{"compound": "TiTa2Al", "space_group": "P4/mmm", "method": "r2SCAN meta-GGA", "electron occupation of the 3d subshell per titanium atom": 2.8, "centroid of the occupied Ti 3d PDOS (EF = 0) [eV]": -1.55, "electron occupation of the 5d subshell per tantalum atom": 4.1, "centroid of the occupied Ta 5d PDOS (EF = 0) [eV]": -1.97, "electron occupation of the 3p subshell per aluminum atom": 2.5, "centroid of the occupied Al 3p PDOS (EF = 0) [eV]": -2.79}
{"compound": "cadmium(II) sulfide", "space_group": "Pm-3n", "method": "r2SCAN+rVV10", "electron occupation of the 4d subshell per cadmium atom": 10, "centre of gravity of the occupied Cd 4d states with respect to the top of the valence band [eV]": -7.60, "electron occupation of the 3p subshell per sulfur atom": 5.2, "centre of gravity of the occupied S 3p states with respect to the top of the valence band [eV]": -1.95}
{"compound": "Ba3Pd4Bi2", "space_group": "C2/m", "method": "r2SCAN+rVV10", "electron occupation of the 6p subshell per bismuth atom": 4.0, "centroid of the occupied Bi 6p PDOS (EF = 0) [eV]": -2.59}
{"compound": "Tl2CdSiTe4", "space_group": "I-42m", "method": "r2SCAN+rVV10", "electron occupation of the 6s subshell per thallium atom": 1.9, "centre of gravity of the occupied Tl 6s states with respect to the top of the valence band [eV]": -4.86, "electron occupation of the 6p subshell per thallium atom": 1.2, "electron occupation of the 4d subshell per cadmium atom": 10, "centre of gravity of the occupied Cd 4d states with respect to the top of the valence band [eV]": -8.55, "electron occupation of the 3p subshell per silicon atom": 2.5}
{"compound": "LaRhGa6", "space_group": "P4/mmm", "method": "r2SCAN meta-GGA", "electron occupation of the 5d subshell per lanthanum atom": 2.1, "centroid of the occupied La 5d PDOS (EF = 0) [eV]": -2.66, "electron occupation of the 4f subshell per lanthanum atom": 0.2, "centroid of the occupied La 4f PDOS (EF = 0) [eV]": -1.38, "electron occupation of the 4d subshell per rhodium atom": 8.4, "centroid of the occupied Rh 4d PDOS (EF = 0) [eV]": -2.72}
{"compound": "Y6GeSi2Te3", "space_group": "C2/m", "method": "r2SCAN+rVV10", "electron occupation of the 3p subshell per silicon atom": 3.3, "centroid of the occupied Si 3p PDOS (EF = 0) [eV]": -1.30, "electron occupation of the 5s subshell per tellurium atom": 1.7, "centroid of the occupied Te 5s PDOS (EF = 0) [eV]": -11.72, "electron occupation of the 5p subshell per tellurium atom": 4.6, "centroid of the occupied Te 5p PDOS (EF = 0) [eV]": -3.36}
{"compound": "AcAgHg", "space_group": "P-6m2", "method": "r2SCAN meta-GGA", "electron occupation of the 6d subshell per actinium atom": 2.5, "centroid of the occupied Ac 6d PDOS (EF = 0) [eV]": -2.27, "electron occupation of the 5f subshell per actinium atom": 0.4, "centroid of the occupied Ac 5f PDOS (EF = 0) [eV]": -2.40, "electron occupation of the 4d subshell per silver atom": 9.8, "centroid of the occupied Ag 4d PDOS (EF = 0) [eV]": -4.96}
{"compound": "YZn11Ge", "space_group": "C2/m", "method": "r2SCAN meta-GGA", "electron occupation of the 4d subshell per yttrium atom": 3.0, "centroid of the occupied Y 4d PDOS (EF = 0) [eV]": -2.41, "electron occupation of the 3d subshell per zinc atom": 10, "centroid of the occupied Zn 3d PDOS (EF = 0) [eV]": -7.98, "electron occupation of the 4s subshell per germanium atom": 1.7, "centroid of the occupied Ge 4s PDOS (EF = 0) [eV]": -9.23}
{"compound": "TlPbIrO4", "space_group": "Imma", "method": "r2SCAN meta-GGA", "electron occupation of the 6p subshell per lead atom": 0.9, "centroid of the occupied Pb 6p PDOS (EF = 0) [eV]": -4.49, "electron occupation of the 5d subshell per iridium atom": 6.7, "centroid of the occupied Ir 5d PDOS (EF = 0) [eV]": -3.41, "electron occupation of the 2p subshell per oxygen atom": 4.8, "centroid of the occupied O 2p PDOS (EF = 0) [eV]": -4.21}
{"compound": "Li4Co3V(PO4)4", "space_group": "Pm", "method": "r2SCAN+U", "electron occupation of the 3d subshell per cobalt atom": 7.2, "centre of gravity of the occupied Co 3d states with respect to the top of the valence band [eV]": -4.60, "electron occupation of the 3d subshell per vanadium atom": 3.5, "centre of gravity of the occupied V 3d states with respect to the top of the valence band [eV]": -0.86, "electron occupation of the 3p subshell per phosphorus atom": 1.1, "centre of gravity of the occupied P 3p states with respect to the top of the valence band [eV]": -8.18}
{"compound": "Y2Ni8P", "space_group": "Amm2", "method": "r2SCAN meta-GGA", "electron occupation of the 4d subshell per yttrium atom": 2.3, "centroid of the occupied Y 4d PDOS (EF = 0) [eV]": -2.84, "electron occupation of the 3d subshell per nickel atom": 8.9, "centroid of the occupied Ni 3d PDOS (EF = 0) [eV]": -2.02, "electron occupation of the 3p subshell per phosphorus atom": 3.8, "centroid of the occupied P 3p PDOS (EF = 0) [eV]": -5.10}
{"compound": "CsMnICl6", "space_group": "C2", "method": "r2SCAN+U+rVV10", "electron occupation of the 3p subshell per chlorine atom": 5.5, "centre of gravity of the occupied Cl 3p states with respect to the top of the valence band [eV]": -1.82}
{"compound": "Ba3Rh2MoO9", "space_group": "P63/mmc", "method": "r2SCAN meta-GGA", "electron occupation of the 2p subshell per oxygen atom": 5.0, "centre of gravity of the occupied O 2p states with respect to the top of the valence band [eV]": -3.87}
{"compound": "La4Pt3Au5", "space_group": "Pm", "method": "r2SCAN meta-GGA", "electron occupation of the 5d subshell per gold atom": 9.6, "centroid of the occupied Au 5d PDOS (EF = 0) [eV]": -4.61}
{"compound": "Y2ScRh4Ge3", "space_group": "P-4m2", "method": "r2SCAN meta-GGA", "electron occupation of the 4d subshell per yttrium atom": 1.9, "centroid of the occupied Y 4d PDOS (EF = 0) [eV]": -2.55, "electron occupation of the 3d subshell per scandium atom": 1.8, "centroid of the occupied Sc 3d PDOS (EF = 0) [eV]": -2.36, "electron occupation of the 4d subshell per rhodium atom": 8.4, "centroid of the occupied Rh 4d PDOS (EF = 0) [eV]": -2.80}
{"compound": "Ca2Au5Sn", "space_group": "I4mm", "method": "r2SCAN meta-GGA", "electron occupation of the 5d subshell per gold atom": 9.8, "centroid of the occupied Au 5d PDOS (EF = 0) [eV]": -4.67, "electron occupation of the 5s subshell per tin atom": 1.7, "centroid of the occupied Sn 5s PDOS (EF = 0) [eV]": -7.45, "electron occupation of the 5p subshell per tin atom": 3.1, "centroid of the occupied Sn 5p PDOS (EF = 0) [eV]": -3.45}
{"compound": "Tl5AsSe", "space_group": "P21/m", "method": "r2SCAN+rVV10", "electron occupation of the 6s subshell per thallium atom": 1.7, "centroid of the occupied Tl 6s PDOS (EF = 0) [eV]": -5.56, "electron occupation of the 6p subshell per thallium atom": 1.2, "electron occupation of the 4s subshell per arsenic atom": 1.6, "centroid of the occupied As 4s PDOS (EF = 0) [eV]": -10.28, "electron occupation of the 4p subshell per arsenic atom": 3.6}
{"compound": "TiS2", "space_group": "R-3m", "method": "r2SCAN+rVV10", "electron occupation of the 3d subshell per titanium atom": 2.6, "electron occupation of the 3p subshell per sulfur atom": 4.5, "centre of gravity of the occupied S 3p states with respect to the top of the valence band [eV]": -3.00}
{"compound": "SrCaHfTiO6", "space_group": "F-43m", "method": "r2SCAN meta-GGA", "electron occupation of the 5d subshell per hafnium atom": 1.8, "centre of gravity of the occupied Hf 5d states with respect to the top of the valence band [eV]": -3.29, "electron occupation of the 3d subshell per titanium atom": 2.0, "centre of gravity of the occupied Ti 3d states with respect to the top of the valence band [eV]": -3.36, "electron occupation of the 2p subshell per oxygen atom": 5.1, "centre of gravity of the occupied O 2p states with respect to the top of the valence band [eV]": -2.18}
{"compound": "In(SeO4)F", "space_group": "C2/m", "method": "r2SCAN meta-GGA", "electron occupation of the 5s subshell per indium atom": 0.5, "centre of gravity of the occupied In 5s states with respect to the top of the valence band [eV]": -5.69, "electron occupation of the 5p subshell per indium atom": 0.7, "centre of gravity of the occupied In 5p states with respect to the top of the valence band [eV]": -3.99, "electron occupation of the 4p subshell per selenium atom": 1.4, "centre of gravity of the occupied Se 4p states with respect to the top of the valence band [eV]": -5.18}
{"compound": "Li2MgTl", "space_group": "Fm-3m", "method": "r2SCAN meta-GGA", "electron occupation of the 6s subshell per thallium atom": 1.6, "centroid of the occupied Tl 6s PDOS (EF = 0) [eV]": -6.79, "electron occupation of the 6p subshell per thallium atom": 3.4, "centroid of the occupied Tl 6p PDOS (EF = 0) [eV]": -1.79}
{"compound": "Ba2AtBrF2", "space_group": "P4mm", "method": "r2SCAN+rVV10", "electron occupation of the 2p subshell per fluorine atom": 5.8, "centre of gravity of the occupied F 2p states with respect to the top of the valence band [eV]": -3.79}
{"compound": "La2ZnBi4", "space_group": "P-4m2", "method": "r2SCAN+rVV10", "electron occupation of the 5d subshell per lanthanum atom": 2.2, "electron occupation of the 4f subshell per lanthanum atom": 0.2, "centroid of the occupied La 4f PDOS (EF = 0) [eV]": -1.26, "electron occupation of the 3d subshell per zinc atom": 9.9, "centroid of the occupied Zn 3d PDOS (EF = 0) [eV]": -7.73, "electron occupation of the 6s subshell per bismuth atom": 1.7}
{"compound": "NaGd2TaO6", "space_group": "P21/c", "method": "r2SCAN meta-GGA", "electron occupation of the 5d subshell per gadolinium atom": 1.2, "centre of gravity of the occupied Gd 5d states with respect to the top of the valence band [eV]": -2.33, "electron occupation of the 4f subshell per gadolinium atom": 7.1, "centre of gravity of the occupied Gd 4f states with respect to the top of the valence band [eV]": -2.21, "electron occupation of the 5d subshell per tantalum atom": 2.3, "centre of gravity of the occupied Ta 5d states with respect to the top of the valence band [eV]": -3.30}